| formula | symmetry | method | computed band gap [eV] |
|---|---|---|---|
| Nb3SbS6 | #8 | r2SCAN+rVV10 | 0.00 |
| LiAg2VO4 | #121 | DFT-r2SCAN | 1.76 |
| La2VTe5 | Pbam | r2SCAN+rVV10 | 0.00 |
| MgSc2WO4N2 | #1 | DFT-HSE06 | 4.09 |
| ScMoN2 | F-43m | DFT-r2SCAN | 1.01 |
| ZrTi2N4 | #63 | DFT-r2SCAN | 0.00 |
| Ga3As2P | #44 | DFT-HSE06 | 1.71 |
| CoZn2In | #47 | DFT-r2SCAN | 0.00 |